Relaxed structures from a DFT study of Zn on Ga's site next to a vacancy of P in GaP (F-43m)

They can include metastable forms and reference structures, such as a clean host or a free molecule. Learned potentials proposed many of the starting structures, and made any amorphous part.

A periodic cell (Ga127P127Zn, charge -1, net moment 1 μB), relaxed in HSE06:
255
Lattice="-10.9302 10.9302 10.9302 10.9302 -10.9302 10.9302 10.9302 10.9302 -10.9302" pbc="T T T"
Ga 10.938 8.199 -8.196
Ga 8.197 10.93 -8.194
P 12.302 6.833 -6.831
P 9.566 9.564 -6.83
P 6.83 12.295 -6.825
Ga 10.935 5.467 -5.467
Ga 8.196 8.193 -5.47
Ga 5.458 10.934 -5.453
Ga 10.921 10.937 -5.454
Ga 8.192 13.664 -5.45
P 9.565 6.83 -4.101
P 6.826 9.55 -4.105
P 12.29 9.568 -4.093
P 4.102 12.31 -4.081
P 9.555 12.297 -4.083
Ga 5.459 2.735 -2.737
Ga 10.934 2.738 -2.737
Ga 8.196 5.464 -2.737
Ga 13.664 5.467 -2.738
Ga 5.453 8.189 -2.738
Ga 10.924 8.2 -2.727
Ga 2.734 10.93 -2.731
Ga 8.172 10.924 -2.724
Ga 5.468 13.673 -2.689
Ga 2.841 16.376 -2.625
P 6.829 1.374 -1.368
P 12.305 1.376 -1.37
P 4.077 4.103 -1.388
P 9.565 4.101 -1.368
P 15.036 4.101 -1.373
P 6.827 6.826 -1.371
P 12.298 6.83 -1.368
P 4.087 9.546 -1.368
P 9.559 9.562 -1.362
P 1.394 12.31 -1.354
P 6.795 12.27 -1.365
P 1.392 17.753 -1.349
P 4.275 15.072 -1.193
Zn 8.372 13.468 -0.175
Ga 5.47 0.002 0.006
Ga 10.939 0.015 -0.001
Ga 16.399 0.003 -0.003
Ga 2.726 2.734 -0.008
Ga 8.198 2.736 -0.001
Ga 13.671 2.738 -0.002
Ga 19.13 2.728 -0.004
Ga 5.455 5.462 -0.011
Ga 10.934 5.464 0.001
Ga 2.72 8.184 -0.01
Ga 8.195 8.192 0.002
Ga 0.014 10.934 -0.005
Ga 5.453 10.913 0
Ga 10.921 10.924 0.026
Ga 2.792 13.672 0.013
Ga 0.017 16.389 0.011
P 6.832 -1.366 1.365
P 12.287 -1.367 1.366
P 17.763 -1.366 1.366
P -1.363 1.361 1.365
P 4.095 1.374 1.364
P 9.565 1.374 1.368
P 15.029 1.365 1.367
P 1.359 4.098 1.363
P 6.831 4.103 1.366
P 12.302 4.099 1.368
P 17.763 4.094 1.366
P 4.093 6.825 1.362
P 9.568 6.826 1.37
P 1.364 9.554 1.363
P 6.83 9.552 1.367
P 12.302 9.55 1.372
P -1.36 12.296 1.363
P 4.114 12.283 1.38
P 9.562 12.27 1.403
P 1.388 15.028 1.37
P -1.36 17.763 1.365
Ga 5.551 13.717 2.645
Ga 16.391 -2.73 2.734
Ga 2.723 0.013 2.734
Ga 8.191 0.002 2.727
Ga 13.657 -0.002 2.733
Ga -0.008 2.737 2.735
Ga 5.464 2.736 2.733
Ga 10.934 2.735 2.738
Ga 16.396 2.73 2.737
Ga -2.738 5.465 2.736
Ga 2.729 5.463 2.73
Ga 8.208 5.462 2.743
Ga 13.671 5.462 2.739
Ga -0.004 8.195 2.729
Ga 5.467 8.189 2.73
Ga 10.935 8.189 2.744
Ga 2.74 10.924 2.728
Ga 8.197 10.913 2.744
Ga 0.013 13.665 2.726
Ga 2.755 16.395 2.745
Ga 5.44 -2.704 2.758
P 9.557 -1.367 4.091
P 15.022 -1.366 4.103
P 4.084 -1.336 4.114
P 1.356 1.373 4.104
P 6.834 1.374 4.102
P 12.298 1.369 4.105
P -1.373 4.1 4.104
P 4.097 4.099 4.1
P 9.585 4.103 4.12
P 15.034 4.097 4.108
P -4.101 6.834 4.103
P 1.364 6.829 4.097
P 6.835 6.825 4.104
P 12.308 6.824 4.112
P 9.566 9.546 4.111
P -1.366 9.567 4.095
P 4.099 9.553 4.098
P -4.1 12.295 4.098
P 1.372 12.293 4.094
P 6.817 12.283 4.082
P -1.361 15.031 4.092
P 4.118 15.008 4.08
Ga 8.182 -2.757 5.426
Ga 8.184 13.673 5.405
Ga 5.452 16.395 5.442
Ga 2.728 -2.724 5.469
Ga 13.643 -2.742 5.455
Ga 5.463 0.013 5.474
Ga 10.925 -0.004 5.461
Ga 2.729 2.736 5.468
Ga 8.205 2.734 5.471
Ga 13.667 2.732 5.48
Ga -5.456 5.46 5.48
Ga -0.003 5.469 5.468
Ga 5.467 5.463 5.469
Ga 10.969 5.457 5.505
Ga -2.732 8.206 5.465
Ga 2.734 8.194 5.463
Ga 8.207 8.184 5.477
Ga -5.466 10.928 5.471
Ga 0.004 10.934 5.459
Ga 5.469 10.925 5.456
Ga 10.928 10.93 5.463
Ga -2.731 13.668 5.456
Ga 2.746 13.663 5.451
P 4.098 -4.097 6.825
P 9.546 -4.108 6.805
P 15.016 -4.106 6.819
P 6.832 -1.375 6.814
P 12.293 -1.367 6.828
P 4.093 1.373 6.841
P 9.574 1.37 6.837
P -4.095 4.1 6.85
P 1.365 4.101 6.832
P 6.834 4.098 6.838
P -1.364 6.845 6.825
P 4.1 6.829 6.833
P 9.577 6.822 6.847
P -4.099 9.563 6.841
P 1.372 9.569 6.826
P 6.834 9.555 6.833
P -1.363 12.306 6.822
P 4.104 12.293 6.825
P -4.101 15.03 6.825
P 1.372 15.028 6.826
P 6.827 15.028 6.809
P 12.357 4.108 6.892
P -6.814 6.825 6.856
Ga 8.186 -5.471 8.18
Ga 13.623 -5.473 8.158
Ga 5.463 -2.731 8.19
Ga 10.919 -2.743 8.177
Ga 2.721 0.007 8.207
Ga 8.199 -0.006 8.188
Ga 5.462 2.736 8.205
Ga 10.952 2.732 8.208
Ga -0.014 2.755 8.211
Ga -2.722 5.482 8.204
Ga 2.73 5.469 8.2
Ga 8.205 5.459 8.208
Ga -5.449 8.183 8.227
Ga 0.004 8.207 8.193
Ga 5.468 8.195 8.201
Ga 10.95 8.188 8.209
Ga -8.194 10.926 8.202
Ga -2.732 10.945 8.188
Ga 2.738 10.934 8.193
Ga 8.202 10.934 8.183
Ga 5.471 13.665 8.184
P -1.35 9.598 9.547
P 9.557 -6.834 9.553
P 6.833 -4.097 9.557
P 12.28 -4.108 9.55
P 4.097 -1.366 9.562
P 9.569 -1.366 9.557
P 1.35 1.367 9.573
P 6.832 1.361 9.561
P -1.369 4.135 9.566
P 4.093 4.1 9.571
P 9.575 4.096 9.571
P -4.074 6.828 9.596
P 1.372 6.845 9.562
P 6.833 6.828 9.569
P -6.824 9.563 9.571
P 4.103 9.567 9.564
P 9.571 9.564 9.558
P 6.834 12.296 9.557
Ga 5.471 -5.466 10.927
Ga 10.919 -5.471 10.923
Ga 2.737 -2.738 10.931
Ga 8.199 -2.731 10.925
Ga 5.461 0 10.93
Ga 2.717 2.734 10.935
Ga 8.201 2.728 10.928
Ga -0.007 5.482 10.92
Ga 5.462 5.465 10.935
Ga -8.159 8.173 10.945
Ga -2.704 8.226 10.901
Ga 2.733 8.206 10.929
Ga 8.203 8.2 10.929
Ga -10.921 10.924 10.929
Ga -5.111 5.434 11.275
P 4.104 -4.103 12.297
P 9.558 -4.103 12.294
P 6.831 -1.366 12.295
P 4.092 1.364 12.297
P 1.348 4.1 12.293
P 6.831 4.094 12.295
P -6.785 6.814 12.322
P -1.398 6.829 12.271
P 4.094 6.834 12.298
P -9.547 9.556 12.295
Ga -3.077 5.434 13.308
Ga -0.03 8.183 13.646
Ga 5.464 -2.73 13.666
Ga 2.72 0.004 13.669
Ga 8.2 0.003 13.658
Ga -0.044 2.743 13.659
Ga 5.46 2.73 13.662
Ga 2.717 5.46 13.653
Ga 8.2 5.465 13.657
P -1.54 4.142 14.852
P 4.094 -1.366 15.036
P 1.348 1.38 15.026
P 4.09 4.097 15.024
P -4.125 6.814 14.982
P 1.341 6.825 15.012
P 6.83 6.828 15.023
Ga -0.108 5.446 16.287
Ga 2.742 -2.742 16.415
Ga 2.717 2.732 16.391
Ga 5.458 5.462 16.387
P -1.38 1.38 17.733
P 1.306 4.108 17.7
P 1.369 -1.367 17.765
P 4.092 1.369 17.76
Ga -0.011 2.732 19.106
P 1.36 1.37 20.484

A periodic cell (Ga127P127Zn, charge +2), relaxed in DD-r2SCAN (10.7% exact exchange):
255
Lattice="-10.8878 10.8878 10.8878 10.8878 -10.8878 10.8878 10.8878 10.8878 -10.8878" pbc="T T T"
Zn 10.616 10.616 -10.616
Ga 10.904 8.156 -8.156
Ga 8.156 10.904 -8.156
P 6.804 6.804 -6.804
P 12.251 6.794 -6.794
P 9.527 9.528 -6.813
P 6.794 12.251 -6.794
Ga 5.445 5.446 -5.446
Ga 10.886 5.438 -5.438
Ga 16.32 5.449 -5.449
Ga 8.167 8.167 -5.448
Ga 13.606 8.161 -5.437
Ga 5.437 10.887 -5.438
Ga 10.876 10.877 -5.434
Ga 8.161 13.606 -5.437
Ga 5.449 16.321 -5.449
P 6.806 4.084 -4.084
P 12.247 4.08 -4.08
P 17.682 4.083 -4.083
P 4.083 6.806 -4.084
P 9.525 6.805 -4.085
P 14.968 6.803 -4.079
P 6.805 9.526 -4.085
P 12.246 9.523 -4.08
P 4.079 12.248 -4.08
P 9.523 12.247 -4.08
P 6.803 14.969 -4.079
P 4.083 17.683 -4.083
Ga 5.492 2.71 -2.71
Ga 10.893 2.719 -2.719
Ga 16.316 2.721 -2.721
Ga 8.175 5.445 -2.722
Ga 13.605 5.442 -2.721
Ga 2.709 5.492 -2.709
Ga 5.444 8.175 -2.722
Ga 10.886 8.163 -2.721
Ga 2.719 10.893 -2.719
Ga 8.162 10.886 -2.721
Ga 5.442 13.606 -2.721
Ga 2.721 16.316 -2.721
P 6.836 1.36 -1.36
P 12.249 1.359 -1.359
P 17.673 1.359 -1.359
P 4.101 4.101 -1.388
P 9.532 4.086 -1.361
P 14.964 4.083 -1.36
P 1.359 6.836 -1.36
P 6.813 6.814 -1.368
P 12.247 6.804 -1.362
P 4.085 9.533 -1.361
P 9.526 9.526 -1.363
P 1.358 12.25 -1.359
P 6.804 12.248 -1.362
P 4.082 14.965 -1.36
P 1.358 17.674 -1.359
Ga 5.489 0.01 -0.01
Ga 10.892 -0.001 0.001
Ga 16.321 -0.011 0.011
Ga 8.189 2.731 0.009
Ga 13.609 2.718 0.002
Ga 19.009 2.699 0.026
Ga 10.893 5.446 0.002
Ga 16.317 5.444 0.002
Ga 0.009 5.489 -0.01
Ga 5.48 5.48 0.021
Ga 2.73 8.189 0.009
Ga 8.172 8.173 0.005
Ga 13.607 8.164 -0.005
Ga -0.002 10.893 0.001
Ga 5.445 10.893 0.002
Ga 10.886 10.887 -0.005
Ga 2.717 13.609 0.002
Ga 8.164 13.608 -0.005
Ga -0.011 16.322 0.011
Ga 5.444 16.318 0.002
Ga 2.698 19.01 0.026
Ga 3.014 3.015 0.314
P 1.399 -1.373 1.373
P 6.804 -1.365 1.365
P 12.25 -1.362 1.362
P 17.7 -1.36 1.36
P 4.105 1.321 1.396
P -1.374 1.399 1.373
P 9.532 1.358 1.364
P 14.967 1.359 1.365
P 1.32 4.106 1.396
P 6.812 4.083 1.365
P 12.247 4.08 1.36
P 17.677 4.092 1.365
P -1.366 6.805 1.365
P 4.083 6.813 1.365
P 9.527 6.805 1.361
P 14.964 6.807 1.361
P 1.358 9.532 1.364
P 6.804 9.527 1.361
P 12.245 9.524 1.356
P 4.079 12.248 1.36
P 9.524 12.246 1.356
P -1.362 12.251 1.362
P 1.359 14.968 1.364
P 6.807 14.964 1.361
P -1.361 17.701 1.36
P 4.092 17.678 1.365
Ga 5.437 -2.725 2.725
Ga 10.883 -2.715 2.715
Ga 16.335 -2.72 2.721
Ga 8.171 0 2.722
Ga 13.608 -0.002 2.725
Ga 10.892 2.72 2.724
Ga 16.325 2.718 2.727
Ga -2.726 5.437 2.725
Ga 13.612 5.435 2.716
Ga 8.174 5.45 2.731
Ga 0 8.171 2.722
Ga 5.45 8.175 2.731
Ga 10.888 8.166 2.717
Ga -2.716 10.883 2.715
Ga 2.719 10.893 2.724
Ga 8.166 10.888 2.717
Ga -0.002 13.609 2.725
Ga 5.435 13.613 2.716
Ga -2.721 16.336 2.721
Ga 2.718 16.325 2.727
Ga 2.698 -0.026 2.766
Ga -0.027 2.699 2.766
Ga 5.479 2.737 2.762
Ga 2.736 5.48 2.762
P 6.802 -4.083 4.083
P 12.256 -4.074 4.074
P 4.092 -1.365 4.098
P 9.527 -1.36 4.083
P 14.973 -1.362 4.083
P 1.358 1.359 4.102
P 6.815 1.351 4.097
P 12.249 1.36 4.084
P -1.365 4.092 4.098
P 4.082 4.083 4.093
P 9.527 4.076 4.081
P 14.966 4.081 4.085
P -4.083 6.803 4.083
P 1.35 6.815 4.097
P 6.805 6.805 4.085
P 12.238 6.791 4.073
P -1.361 9.527 4.083
P 4.076 9.527 4.081
P 9.522 9.523 4.083
P 1.359 12.25 4.084
P 6.791 12.239 4.073
P -4.075 12.256 4.074
P -1.363 14.973 4.083
P 4.081 14.967 4.085
Ga 10.866 -5.408 5.408
Ga 8.156 -2.713 5.438
Ga 13.609 -2.713 5.443
Ga 10.886 0.005 5.442
Ga 13.609 2.718 5.446
Ga 10.885 5.43 5.444
Ga 13.624 8.126 5.408
Ga -2.714 8.157 5.438
Ga -5.408 10.867 5.408
Ga 0.005 10.886 5.442
Ga 5.429 10.886 5.444
Ga -2.713 13.61 5.443
Ga 2.717 13.609 5.446
Ga 8.125 13.625 5.408
Ga 5.444 -0.002 5.458
Ga 2.721 2.721 5.46
Ga 8.171 2.725 5.453
Ga -0.003 5.444 5.458
Ga 5.449 5.449 5.455
Ga 2.724 8.172 5.453
Ga 8.162 8.163 5.451
P 12.275 -6.787 6.787
P 9.522 -4.075 6.804
P 6.807 -1.361 6.811
P 12.249 -1.355 6.802
P 4.082 1.36 6.811
P 9.528 1.36 6.808
P 1.359 4.083 6.811
P 6.803 4.079 6.807
P 12.247 4.077 6.805
P -1.361 6.807 6.811
P 4.079 6.803 6.807
P 9.522 6.79 6.796
P -4.076 9.523 6.804
P 1.36 9.528 6.808
P 6.789 9.523 6.796
P 12.208 9.492 6.782
P -1.356 12.249 6.802
P 4.077 12.248 6.805
P 9.491 12.209 6.782
P -6.787 12.276 6.787
Ga 10.573 -7.873 7.873
Ga -7.874 10.574 7.873
Ga 8.125 -5.408 8.151
Ga 5.435 -2.716 8.163
Ga 10.878 -2.699 8.157
Ga 2.717 -0.002 8.167
Ga 8.164 0.005 8.168
Ga -0.002 2.718 8.167
Ga 5.442 2.721 8.17
Ga 10.885 2.721 8.17
Ga -2.716 5.435 8.163
Ga 2.721 5.442 8.17
Ga 8.161 5.437 8.17
Ga -5.409 8.126 8.151
Ga 10.861 8.122 8.189
Ga 0.004 8.164 8.168
Ga 5.437 8.161 8.17
Ga -2.699 10.879 8.157
Ga 2.721 10.886 8.17
Ga 8.121 10.862 8.189
P 6.791 -4.073 9.537
P 4.079 -1.36 9.528
P 9.524 -1.356 9.53
P 1.358 1.359 9.526
P 6.804 1.362 9.528
P -1.36 4.08 9.528
P 4.079 4.08 9.528
P 9.523 4.08 9.529
P -4.073 6.791 9.537
P 1.361 6.804 9.528
P 6.794 6.794 9.525
P -1.356 9.524 9.53
P 4.079 9.523 9.529
P 9.514 9.514 9.489
P 9.491 -6.782 9.567
P -6.783 9.492 9.567
Ga 8.166 -2.716 10.887
Ga 5.445 -0.002 10.883
Ga 2.719 2.719 10.882
Ga 8.162 2.721 10.89
Ga -0.002 5.446 10.883
Ga 5.437 5.438 10.889
Ga -2.717 8.166 10.887
Ga 2.72 8.163 10.89
Ga 8.156 8.156 10.871
P 6.804 -1.361 12.248
P 4.085 1.362 12.243
P 1.361 4.086 12.243
P 6.805 4.085 12.25
P -1.361 6.805 12.248
P 4.085 6.805 12.25
Ga 5.45 -2.731 13.601
Ga 2.73 -0.009 13.587
Ga -0.01 2.731 13.587
Ga 5.444 2.722 13.601
Ga 2.721 5.445 13.601
Ga -2.731 5.45 13.601
P 1.359 1.36 14.94
P 4.083 -1.365 14.963
P -1.366 4.083 14.963
P 4.083 4.084 14.969
Ga 0.009 0.01 16.287
Ga 2.709 2.71 16.283

A periodic cell (Ga127P127Zn), relaxed in DD-r2SCAN (10.7% exact exchange):
255
Lattice="-10.8878 10.8878 10.8878 10.8878 -10.8878 10.8878 10.8878 10.8878 -10.8878" pbc="T T T"
Ga 10.888 10.884 -10.886
P 12.248 9.523 -9.522
P 9.526 12.246 -9.527
P 6.807 6.802 -6.804
P 9.522 9.521 -6.805
P 6.804 12.241 -6.801
Ga 5.458 5.435 -5.437
Ga 8.172 8.152 -5.438
Ga 13.608 8.165 -5.449
Ga 5.449 10.879 -5.431
Ga 10.886 10.887 -5.448
P 4.093 6.795 -4.078
P 9.539 6.786 -4.077
P 6.816 9.517 -4.076
P 12.247 9.526 -4.086
P 4.086 12.245 -4.076
Ga 2.726 5.438 -2.72
Ga 8.245 5.362 -2.712
Ga 13.59 5.45 -2.746
Ga 5.473 8.136 -2.717
Ga 10.888 8.164 -2.724
Ga 2.728 10.878 -2.717
Ga 8.171 10.886 -2.719
Ga 5.446 13.609 -2.718
Ga 2.721 16.335 -2.718
P 1.362 1.36 -1.357
P 17.689 1.362 -1.363
P 9.658 3.943 -1.392
P 4.088 4.08 -1.36
P 14.985 4.098 -1.393
P 1.363 6.801 -1.361
P 6.851 6.757 -1.367
P 12.249 6.801 -1.363
P 4.1 9.51 -1.364
P 9.529 9.523 -1.359
P 6.809 12.247 -1.36
P 4.081 14.97 -1.361
P 1.359 17.697 -1.36
Ga 5.453 0.003 0
Ga 2.726 2.724 0.004
Ga 8.19 2.719 -0.003
Ga 19.055 2.717 -0.003
Ga 0.002 5.44 -0.002
Ga 5.451 5.442 0.001
Ga 10.876 5.422 -0.033
Ga 2.725 8.164 -0.001
Ga 8.169 8.153 -0.002
Ga 13.605 8.168 -0.003
Ga 5.447 10.883 -0.002
Ga 10.884 10.889 0.002
Ga 2.72 13.608 -0.002
Ga 5.442 16.331 -0.002
Ga 13.783 2.896 0.163
P 6.815 -1.357 1.36
P 12.274 -1.363 1.372
P 14.969 1.332 1.378
P 4.087 1.362 1.362
P 9.525 1.386 1.372
P 1.363 4.087 1.366
P 6.813 4.083 1.351
P 12.219 4.082 1.378
P 17.694 4.079 1.361
P 4.086 6.806 1.36
P 9.532 6.786 1.351
P 14.967 6.806 1.361
P 1.362 9.526 1.356
P 6.807 9.52 1.359
P 12.246 9.526 1.361
P 4.084 12.247 1.355
P 9.522 12.249 1.366
P 1.358 14.973 1.355
Ga 5.45 -2.716 2.716
Ga 10.905 -2.719 2.725
Ga 2.724 0.001 2.721
Ga 8.168 0.018 2.725
Ga 19.047 -0.005 2.715
Ga 0.001 2.721 2.72
Ga 5.45 2.727 2.72
Ga 16.34 2.731 2.739
Ga -2.719 5.445 2.724
Ga 8.161 5.442 2.721
Ga 2.722 5.456 2.73
Ga 13.618 5.453 2.739
Ga 0.001 8.163 2.716
Ga 5.439 8.169 2.725
Ga 10.882 8.16 2.715
Ga 2.717 10.893 2.719
Ga 8.157 10.887 2.727
Ga 0.005 13.606 2.719
Ga 5.45 13.61 2.71
Ga -2.719 16.328 2.725
Ga 2.722 16.339 2.71
Ga -0.001 19.045 2.727
Ga 13.587 -0.022 2.752
Ga 10.865 2.7 2.752
P 6.808 -4.079 4.079
P 12.252 -4.089 4.092
P 4.084 -1.362 4.082
P 9.528 -1.359 4.081
P 14.98 -1.364 4.095
P 1.362 1.361 4.082
P 6.798 1.365 4.092
P 12.247 1.359 4.103
P -1.36 4.08 4.08
P 4.085 4.09 4.084
P 9.524 4.093 4.095
P 14.968 4.08 4.093
P 1.361 6.823 4.095
P 6.802 6.808 4.084
P 12.241 6.805 4.087
P -1.371 9.518 4.063
P 4.075 9.533 4.084
P 9.521 9.523 4.082
P -4.066 12.25 4.095
P 1.36 12.249 4.083
P 6.789 12.248 4.091
P -1.355 14.963 4.084
P 4.093 14.982 4.058
P 1.359 17.678 4.091
Ga 10.889 -5.449 5.447
Ga 8.168 -2.719 5.441
Ga 5.439 0.001 5.447
Ga -2.72 2.724 5.445
Ga 2.722 2.726 5.443
Ga -5.442 5.447 5.45
Ga 0 5.445 5.44
Ga -2.724 8.165 5.44
Ga 8.151 8.173 5.45
Ga -0.019 10.87 5.426
Ga 10.887 10.886 5.44
Ga 2.742 13.63 5.418
Ga 8.164 13.608 5.438
Ga 13.616 -2.729 5.451
Ga 10.881 -0.006 5.455
Ga 8.158 2.728 5.451
Ga 13.606 2.719 5.459
Ga 10.878 5.449 5.457
Ga 5.435 5.459 5.451
Ga 2.711 8.203 5.47
Ga 5.413 10.894 5.462
Ga -2.685 13.6 5.47
Ga 0.006 16.302 5.462
P 12.25 -6.809 6.807
P 4.084 -4.084 6.799
P 9.526 -4.084 6.804
P 6.803 -1.361 6.804
P 12.251 -1.366 6.81
P -1.36 1.36 6.805
P 4.078 1.363 6.807
P 9.521 1.364 6.81
P -4.082 4.081 6.806
P 1.362 4.087 6.804
P 6.795 4.094 6.81
P 12.245 4.087 6.812
P -6.807 6.806 6.806
P -1.361 6.8 6.794
P 4.067 6.824 6.812
P 9.517 6.817 6.811
P -4.088 9.527 6.794
P 6.785 9.54 6.811
P 1.341 9.574 6.832
P -1.315 12.229 6.832
P 9.525 12.248 6.802
P -6.802 12.25 6.804
P 4.037 12.263 6.82
P 1.374 14.925 6.82
P -4.064 14.956 6.812
Ga 5.449 13.591 8.141
Ga 8.167 -5.448 8.162
Ga 5.439 -2.72 8.162
Ga 10.888 -2.727 8.168
Ga 2.716 0.002 8.165
Ga 8.16 0.001 8.168
Ga 0.002 2.726 8.165
Ga 5.437 2.727 8.168
Ga 10.878 2.728 8.17
Ga -2.719 5.447 8.164
Ga 2.713 5.454 8.172
Ga 8.135 5.474 8.171
Ga -5.441 8.169 8.164
Ga -0.011 8.17 8.158
Ga 5.362 8.245 8.176
Ga 10.885 8.171 8.169
Ga -8.162 10.89 8.165
Ga -2.718 10.877 8.158
Ga 8.163 10.889 8.164
Ga 2.447 11.169 8.233
Ga 0.28 13.336 8.233
Ga -5.435 13.602 8.172
P 9.527 -6.809 9.525
P 6.806 -4.081 9.521
P 4.079 -1.361 9.525
P 9.525 -1.362 9.525
P 1.359 1.363 9.531
P 6.8 1.364 9.527
P 12.247 1.36 9.524
P -1.357 4.087 9.526
P 4.079 4.089 9.528
P 9.509 4.1 9.523
P -4.088 6.8 9.524
P 1.357 6.818 9.527
P 6.756 6.852 9.521
P -6.801 9.531 9.526
P -1.371 9.517 9.493
P 9.522 9.53 9.529
P 3.942 9.658 9.496
P -4.071 12.245 9.527
Ga 5.459 -5.428 10.9
Ga 8.167 -2.721 10.889
Ga 5.439 0.002 10.886
Ga 10.886 -0.001 10.886
Ga -2.717 2.725 10.885
Ga 2.723 2.726 10.892
Ga 8.164 2.726 10.886
Ga 10.882 5.448 10.886
Ga 0.003 5.454 10.888
Ga 5.442 5.451 10.889
Ga -8.164 8.171 10.885
Ga -2.72 8.169 10.869
Ga 2.719 8.19 10.885
Ga 8.153 8.17 10.886
Ga 5.422 10.877 10.855
Zn -0.197 10.691 11.074
P 9.527 -4.087 12.244
P 6.8 -1.361 12.244
P 9.526 1.363 12.244
P -4.077 4.086 12.244
P 6.805 4.086 12.248
P -6.802 6.811 12.244
P -1.357 6.815 12.248
P 4.082 6.814 12.239
P 9.519 6.807 12.247
P 6.786 9.533 12.239
P 4.087 1.364 12.254
P 1.361 4.087 12.25
Ga 5.444 -2.719 13.612
Ga 2.72 0.002 13.608
Ga 8.162 0.002 13.603
Ga 0 2.725 13.609
Ga 5.455 2.723 13.618
Ga -2.716 5.451 13.604
Ga 2.727 5.45 13.608
Ga 5.441 8.162 13.609
P 6.802 -4.086 14.968
P 4.08 -1.359 14.968
P 1.361 1.362 14.97
P -1.362 4.084 14.97
P 4.089 4.085 14.972
Ga 2.723 -2.72 16.333
Ga 5.444 0.001 16.327
Ga 2.725 2.723 16.331
Ga -5.442 5.446 16.32
P 1.36 -1.359 17.693
P -4.085 4.084 17.687
Ga 0.001 2.716 19.053
